the reaction CH3F* → CH3* + F* on Al/Co-terminated CoAl(110) was studied in rev-vdW-DF2, where its carbon-fluorine distance in the activated complex (bond being broken) equals 2.09 Å, its ν_imag of the transition state (magnitude, slab frozen) equals 300 1/cm, its Bader charge on the adsorbate in the transition state (net) equals -0.55 e and its zero-point energy correction to the forward activation energy equals -0.13 eV.
the elementary step CF3* + * → CF2* + F* on Rh(111) was studied in rev-vdW-DF2, where its carbon-fluorine distance in the activated complex (bond being broken) equals 1.94 Å, its ν_imag of the transition state (magnitude, slab frozen) equals 244 1/cm, its Bader charge on the adsorbate in the transition state (net) equals -0.51 e and its zero-point energy correction to the forward activation energy equals -0.04 eV.